Simulation summary

polar-face SiO2/4H-SiC structure with one Si atom near the interface replaced by C, d = 5.8 Å into 4H-SiC, interface 1: SiO2/Si-face 4H-SiC(0001) by r2SCAN meta-GGA (remark: one site in one model; shallow levels aren't counted) -> stable charge state across the 4H-SiC band gap 0.00 e